Calculated properties

## (100) PtGe4 surface (P4/nbm, tetragonal), film thickness 12.0 Å
PET-MAD-S 1.6 (machine-learned potential) results
surface energy: 0.81 J/m2

## Pt3CuAl4 (R3, rhombohedral), point defect Sn_{Al} (next to 1 Cu and 6 Pt), x_Sn = 6.25%
r2SCAN meta-GGA results
density of states within about 0.4 eV of the Fermi level: 0.234 states/eV per atom

## In3GaP3As (Cm, monoclinic)
SevenNet-0 (machine-learned potential) results
formation energy: -0.25 eV/atom

## HfZrO4 (P21), (100) surface, 10.1 Å film
HSE06@PBE results
calculated smallest direct gap: 5.251 eV